Calculated properties

[the study of a defect (r2SCAN+rVV10, along one configuration coordinate)] ScSb3Te6 (R-3m), Co on Sb's site: full width at half-maximum (FWHM) of the defect-related PL band at 300 K = 0.18 eV
[the study of a defect (r2SCAN, along one configuration coordinate)] moganite (silicon(IV) oxide), Cr_Si defect: full width at half-maximum (FWHM) of the defect-related PL band at 300 K = 0.89 eV, Huang-Rhys factor of the defect = 13.8
[the study of a defect (r2SCAN+rVV10, along one configuration coordinate)] Ag2HgSiTe4 (I-42m), Mo on Ag's site: full width at half-maximum (FWHM) of the defect-related PL band at 300 K = 0.21 eV, Huang-Rhys factor of the defect = 11.4
[the study of a defect (r2SCAN, along one configuration coordinate)] LiNb3O8 (P21/c), As on O's site: full width at half-maximum (FWHM) of the defect-related PL band at 300 K = 0.53 eV, Huang-Rhys factor of the defect = 8.1